Calculated properties

Calculations on monoclinic LaInMgTeSe2 (Pm) with DFT-PBEsol (remark: doubtful) yield a CBM effective mass of 0.81 m0.
With DFT-PBEsol, we obtain for Li2SnGeS4 (Cm) (-1.5% biaxial strain in the (100) plane, other dimensions held) a CBM effective mass of 0.39 m0.
With DFT-PBEsol, we obtain for rhombohedral Li3SbS3 (R-3) (+2% biaxial strain in the (0001) plane, other dimensions held) a CBM effective mass of 0.81 m0.
With AK13, we obtain for tetragonal NOBrF4 (I4cm) (at 1 GPa) (remark: doubtful) a CBM effective mass of 3.25 m0.
Calculations on monoclinic C12H8O2S (C2/c) (at 0.5 GPa) with rVV10 yield a CBM effective mass of 3.34 m0.
With DFT (r2SCAN), we obtain for tetragonal CsHBr2 (I4/mcm) a CBM effective mass of 0.38 m0.
Calculations on tetragonal ScSiGeTaO8 (I-4m2) (+2.4% biaxial strain in the (001) plane, other dimensions held) with DFT (r2SCAN) (remark: doubtful) yield a CBM effective mass of 2.36 m0.
Calculations on orthorhombic MgPbZn2Te4 (Amm2) with DFT (r2SCAN) (remark: doubtful) yield a CBM effective mass of 0.20 m0.